Formula & Space group & Case & Method & Remark & Result \\
\hline
metal–ferroelectric–metal stack (P4mm PbTiO3 (001) film, IrAl (001) electrodes with Ir termination, short-circuited) & - & 16 cation planes thick, ending in TiO2 below and PbO above, CsCl-type IrAl strained to fit the film, abrupt single-domain model & TASK on r²SCAN+rVV10 geometries & not checked against measurements; the electrode is strained by up to 8.3%; carriers spilled into the film in r2SCAN+rVV10, so barriers and fields reflect a pinned band edge, not the interface; such voltages were far off in lab checks, mostly with the wrong sign & built-in voltage (top electron barrier minus bottom, at zero displacement field) 0.54 V \\
gaseous IrCp(CO)(py) & - & name: carbonyl(cyclopentadienyl)(pyridine)iridium & ωB97M-V//ωB97X-D3(BJ) & - & C 2p share of the extra electron's orbital in the relaxed anion 69 %; N 2p share of the extra electron's orbital in the relaxed anion 26 %; root-mean-square radius of the extra electron's orbital in the relaxed anion 2.1 Å \\
bare Ru(0001) surface versus a methylated amorphous SiO2 surface used to model SiOCH, with 2.8 Si-CH3 and 1.4 OH per nm² & - & initial uptake of bis(ethylcyclopentadienyl)ruthenium after the inhibitor 1-hexyne (100 Pa; a layer with a one-molecule gap in each cell wherever it stays), precursor gas at 10 Pa & transition-state theory on r²SCAN+rVV10 (no better than guessing on published processes) & this method missed its lab check on sticking probabilities; first steps on ideal surfaces, not a film's selectivity; one patch of a glass that a learned potential made; the limits are for a further step that takes 1 s or no time; the slab may have a lower form; this approach missed its lab check on selectivity; uptake on Ru(0001) is rough; uptake on SiOCH may be too high & lower limit of log10 of the uptake rate on Ru(0001) over that on SiOCH (150 °C) -7.3; upper limit of log10 of the uptake rate on Ru(0001) over that on SiOCH (150 °C) -3.4 \\
niobium(III) nitride (NbN) & P-6m2 & Mo impurity, chemical potentials bounded by the elemental phases or spontaneous vacancy formation, competing compounds not considered & RPBE on r²SCAN geometries & not checked against measurements & equilibrium activation energy of diffusion as an interstitial, from its most stable site (Nb-rich) 11.62 eV; equilibrium activation energy of diffusion as an interstitial, from its most stable site (N-rich) 13.53 eV \\
In-substituted wurtzite AlN (16.7% cation-site substitution) & - & (0001) film, biaxial strain ε = +2%, one quasi-random cation arrangement in an Al40In8N48 cell & LDA & the same calculation in r2SCAN+rVV10 missed its lab check & optical permittivity perpendicular to c 4.95; optical permittivity along c 5.14 \\
wurtzite gallium mononitride & P6_3mc & Ga-site Er & r²SCAN with HSE06 band edges & - & only stable charge 0.00 e \\
unsupported (111) nanosheet comprising 5 cationic layers of m-Hf0.5Zr0.5O2 (P21/c) & - & Hf and Zr ordered on alternate planes, each surface having 1 × (2 N in place of 3 O) per 49 Å² & r²SCAN+rVV10 & not checked against measurements & mean bond length in cation layer 1 (counted from the face with the higher vacuum level) 2.098 Å; mean bond length in cation layer 2 (counted from the face with the higher vacuum level) 2.142 Å; mean bond length in cation layer 3 (counted from the face with the higher vacuum level) 2.131 Å; mean bond length in cation layer 4 (counted from the face with the higher vacuum level) 2.135 Å; mean bond length in cation layer 5 (counted from the face with the higher vacuum level) 2.112 Å \\
copper (Cu) & Fm-3m & tin impurity atom on the (111) facet, surface: unreconstructed (557), step type: A, terrace width: 12.4 Å, step length per Sn: 7.6 Å, substitution site: step-foot Cu (top layer) & GGA-PBEsol & - & height above the unrelaxed step edge -1.53 Å; offset from the unrelaxed step edge towards the lower terrace 1.64 Å; shortest Sn-Cu distance 2.52 Å \\
product complex of the gas-phase ligand exchange Mo(CH2CHCH2)Cp(CO)2 + Si2H6 → MoHCp(CO)2 + CH2CHCH2SiH2SiH3 & - & multiplicity: singlet & ωB97X-D3(BJ) & - & Mo-C distance (bond that the reaction breaks) 3.74 Å; Mo-C Mayer bond order (bond that the reaction breaks) 0.00; Si-H distance (bond that the reaction breaks) 1.89 Å; Si-H Mayer bond order (bond that the reaction breaks) 0.26; Mo-H distance (bond that the reaction forms) 1.72 Å; Mo-H Mayer bond order (bond that the reaction forms) 0.57 \\
otherwise H-covered Si(001)-2×1 & - & reaction SiHCl3(g) → SiCl3* + H* (dissociative adsorption) at the two atoms of one dimer (bare Ge and bare Ge), 2.36 nm² cell & r²SCAN+rVV10 & - & length of the new Si-Ge bond in the product 2.37 Å; length of the new H-Ge bond in the product 1.53 Å \\
4H-carborundum & - & Si-site Pt, Wyckoff 2b, 4 × C at ⟨d⟩ = 1.89 Å, all Δμ = 0 relative to the elements & r²SCAN with HSE06 band edges & not checked against measurements & formation energy with Fermi level in mid gap 5.36 eV; most stable charge with Fermi level in mid gap 0.00 e \\
a-InGaZnO4 model prepared by cooling at 270 K/ps & - & O atom (neighbours Ga at 1.85 Å (which has 5 O), Zn at 1.99 Å (3 O), In at 2.10 Å (6 O); 2.76 Å from the defect) at an O vacancy holding one H (charge +1; as H on metal; the missing O was bonded to 2 In and 2 Zn; nearest metals Zn at 1.8 Å, Zn at 1.8 Å, In at 2.6 Å, In at 2.7 Å and Ga at 2.8 Å) & HSE06 on r²SCAN geometries & such values missed their lab check; a learned potential made the glass & quadrupole coupling C_Q of ¹⁷O 2.93 MHz; field-gradient asymmetry η 0.77 \\
fluorinated α-Al2O3(0001), with 15.3 F per nm² & - & ligand transfer F* + GeCl4 → Cl* + GeFCl3, which hands Cl to a top Al atom (originally bonded to 3 O and 3 F), 1.37 nm² cell & RPBE//r²SCAN+rVV10 & not checked against measurements; a surface atom is also pulled from its site; the product has a lower form & reaction energy (from the separated reactants to the separated products) 2.06 eV; desorption energy of the gaseous product -0.16 eV \\
amorphous mixed oxide of indium, gallium and zinc in the atomic proportions 1:3:6 & - & O atom (bonded to 1 In, 1 Ga and 2 Zn at 1.92 to 2.22 Å), quenched structure 4, no defects & r²SCAN & such values missed their lab check; a learned potential made the glass & quadrupole coupling C_Q of ¹⁷O -2.46 MHz; field-gradient asymmetry η 0.34 \\
interstitial hydrogen in amorphous indium gallium zinc oxide (In:Ga:Zn = 1:1:2) & - & charge +1, H bonded to an O whose neighbours are Zn at 2.13 Å, In at 2.17 Å, In at 2.39 Å, next O at 1.58 Å from the H & r²SCAN & a learned potential made the glass; this method's wavenumbers just missed their lab check & harmonic O-H stretch wavenumber 2712 cm-1; O-H bond length 1.018 Å; Bader charge of H 0.62 e \\
a-HfO2 slab with 6.7 surface OH per nm² & - & (cyclopentadienyl)tris(dimethylamido)hafnium adsorbed on a full inhibitor layer of iodoethane (bound by EtI → C2H5* + I*; 1.7 per nm²), simulation cell cross-section 1.19 nm² & transition-state theory on ωB97M-V//r²SCAN+rVV10 & not checked against measurements; one patch of a glass that a learned potential made; with estimated vibrations & Arrhenius activation energy of molecular desorption (250 °C) 1.02 eV; log10 of the rate constant of molecular desorption in s⁻¹ (150 °C) 7.0; log10 of the rate constant of molecular desorption in s⁻¹ (250 °C) 9.3; log10 of the rate constant of molecular desorption in s⁻¹ (350 °C) 10.9 \\
reaction TiI* + H* → Ti* + HI* on Si-terminated TiSi(210) (axes b < c < a) & - & - & harmonic transition-state theory on r²SCAN+rVV10//rev-vdW-DF2 & the same calculation in rev-vdW-DF2 missed its lab check on barriers; probably too high; no saddle, and the path may rise further & log10 of the forward rate constant in s⁻¹ (200 °C, per site at unit coverages) -12.0; log10 of the forward rate constant in s⁻¹ (300 °C, per site at unit coverages) -7.3; log10 of the forward rate constant in s⁻¹ (400 °C, per site at unit coverages) -4.1; log10 of the backward rate constant in s⁻¹ (300 °C, per site at unit coverages) 12.7 \\
a rearranged form of amorphous SiO2 with OH, after adsorbing 0.7 HCl per nm² & - & 1.45 nm² cell & r²SCAN+rVV10 & one patch of a glass that a learned potential made & mean Bader charge (added H bonded to 1 Cl) 0.41 e; mean H-Cl bond length (added H bonded to 1 Cl) 1.317 Å \\
gaseous Mg(acac)2(OMe2) & - & acac: acetylacetonato & PBE0-D3(BJ) & - & dipole moment 2.71 D; HOMO energy -6.18 eV; theoretical HOMO-LUMO gap 5.44 eV; zero-point energy 808.8 kJ/mol; standard entropy at 298 K 668 J/(mol K); harmonic wavenumber of the strongest infrared band 1664 cm-1 \\
adsorbed Al(CH3)3Cl on Al/Co-terminated CoAl(110) & - & - & optB88-vdW//rev-vdW-DF2 & the same calculation in rev-vdW-DF2 missed its lab check; some starts fell apart, so it may be short-lived & formation energy (against Al(s), CH4(g), HCl(g) and H2(g)) -0.44 eV \\
O dangling bond (back-bonded to two Hf atoms) with added H near the amorphous HfO2/monolayer WSe2 interface & - & 1.4 angstroms inside the HfO2 (amorphous) from interface 2 & r²SCAN+rVV10 & one site in one model; a lower structure may be missing; not checked against measurements & passivation reaction energy (negative if exothermic) exchanging atoms with H2 molecules (Fermi level at mid-gap of monolayer WSe2) -0.91 eV \\
gas-phase reaction RuCpH(CO)2 → RuH(CO)2 + Cp & - & - & a collision-limit estimate on PBE0-D3(BJ) & not checked against measurements & log10 of an upper bound on the high-pressure rate constant in s⁻¹ (200 °C) -27.9; log10 of an upper bound on the high-pressure rate constant in s⁻¹ (300 °C) -19.4; log10 of an upper bound on the high-pressure rate constant in s⁻¹ (400 °C) -13.4 \\
single Co atom on unsupported monolayer hexagonal BN with a six-atom ring hole passivated by 6 H, one per rim atom & - & at the saddle point for penetration through the sheet & r²SCAN+rVV10 & - & distance from the sheet's mid-plane 0.36 Å; Bader charge of Co 0.29 e; Hirshfeld moment of Co 1.28 μB; net spin moment 1 μB; shortest Co-H distance 1.62 Å; shortest Co-N distance 2.07 Å \\
reaction SnBr4(g) + e⁻ → SnBr3⁺(g) + Br⁻(g) + e⁻ & - & - & r²SCAN-D4//ωB97X-D3(BJ) & not checked against measurements & thermochemical threshold energy at 0 K 7.90 eV \\
a-InGaO (In:Ga = 1:1) & - & In atom (bonded to 5 O; 2.78 Å from the defect) at interstitial H (charge +1; as a hydroxyl; nearest metals In at 2.7 Å, In at 2.7 Å, Ga at 2.8 Å, In at 2.8 Å and In at 2.9 Å) & HSE06 on r²SCAN geometries & such values missed their lab check, which had only other elements; a learned potential made the glass; includes a lasting rearrangement of the glass & quadrupole coupling C_Q of ¹¹⁵In 210 MHz \\
fragmentation of surface-bound Mo((CH3)3CN)(NH2) into Mo(NH2) and (CH3)3CN adsorbates on Mo/N-terminated beta-Mo2N(001) & - & - & optB88-vdW//rev-vdW-DF2 & the same calculation in rev-vdW-DF2 missed its lab check; the program warned about an electronic state & activation barrier from the adsorbed reactant 1.53 eV \\
isolated neutral Mn–As diatomic system & - & lowest state identified, atoms colliding head-on, vs. initial relative kinetic energy & scalar-relativistic MP2 & not checked against measurements & distance of closest approach (at 1 eV) 1.963 Å; distance of closest approach (at 3 eV) 1.794 Å; distance of closest approach (at 10 eV) 1.521 Å; distance of closest approach (at 300 eV) 0.782 Å; distance of closest approach (at 1000 eV) 0.545 Å \\
bcc Mo(110) / one sheet of graphene / bcc W(110) junction & - & bottom to top, 8:11:8 surface-cell match, max strain 2.3%, close-packed rows of each layer rotated 11° then 11° from the layer below, zigzag rows for the sheet & r²SCAN+rVV10 & an idealized interface; a layer is distorted or partly rebuilt & interlayer spacing (between the lower Mo and the graphene) 2.44 Å; shortest Mo-C distance (between the lower Mo and the graphene) 2.23 Å \\
a-SiN:H with 20 at.% H (Si44N62H26 model) & - & one CH4 molecule, at rest in the lowest-energy site of one cell, centered 2.72 Å from the nearest atom of the pristine glass, shortest H–H contact 2.21 Å & r²SCAN+rVV10 & the glass is a bond-switching model & harmonic wavenumber of the guest with the glass held still (13th highest mode) 100 cm-1 \\
amorphous mixed oxide of indium, gallium and zinc in the atomic proportions 1:3:2 & - & O atom (bonded to 3 In and 1 Ga at 1.84 to 2.41 Å), quenched structure 3, no defects & LAK on r²SCAN geometries & such values missed their lab check; a learned potential made the glass & quadrupole coupling C_Q of ¹⁷O -2.53 MHz \\
bare Ru(0001) & - & Cl atom (bonded to Si; one of 4 alike) of intact adsorbed Si2Cl6, coverage 0.99 per nm² & r²SCAN+rVV10 & at best metastable, as a reacted form is lower & bond length Cl-Si 2.03 Å; height above the adsorbate-free surface's top heavy atom 5.5 Å \\
gaseous BH2(PH3) & - & name: dihydrido(phosphine)boron & ωB97M-V//ωB97X-D3(BJ) & - & B 2p share of the orbital emptied by vertical ionization 66 %; H 1s share of the orbital emptied by vertical ionization 17 %; P 3p share of the orbital emptied by vertical ionization 6 %; share of the orbital emptied by vertical ionization that lies outside the free atoms' occupied shells 10 %; root-mean-square radius of the orbital emptied by vertical ionization 1.7 Å \\